Calculations on Sb_Si in 2H-carborundum (P63mc) (on 1 of 18 sublattice sites) with r2SCAN meta-GGA yield a calculated largest gap near EF of 2.665 eV and a calculated occupied-unoccupied gap of 0.000 eV. Experimentally, undoped SiC (2H, P63mc) has a band gap of 3.3 eV.